First-principles data

formula	system	theory	result
gas-phase silylation TS for NbBr₅ + Si₂Cl₆ → Nb(SiCl₃)Br₄ + SiBrCl₃	reaction path with 2S+1 = 1	ωB97X-D3(BJ)	forming Si–Br bond length 2.28 Å; Mayer bond order of the incipient Si···Br bond 0.95
reactant complex (RC) of the protolysis SiBr₃OH(g) + H₂O(g) → SiBr₂(OH)₂(g) + HBr(g)	spin singlet	ωB97X-D3(BJ)	Si–Br distance (bond broken in the reaction) 2.20 Å; Mayer bond index of the Si-Br bond that the reaction cleaves 1.17; H–O distance (bond broken in the reaction) 0.97 Å; Mayer bond index of the H-O bond that the reaction cleaves 0.98; r(Si–O) for the bond made in the reaction 3.39 Å; Si-O Mayer bond order (bond formed by the reaction) 0.05
gas-phase reaction SiH(CH₃)₃ + HBr → SiBr(CH₃)₃ + H₂	-	ωB97X-D3(BJ)	Si-Br bond length in the first product (bond formed by the reaction) 2.24 Å; Mayer bond order (MBO) of the newly formed Si–Br bond in the first product 1.06; Hirshfeld charge q(Si) in the first product 0.37 e; length of the new H-H bond in the second product 0.76 Å; H–H Mayer bond order (newly formed bond, second product) 1.00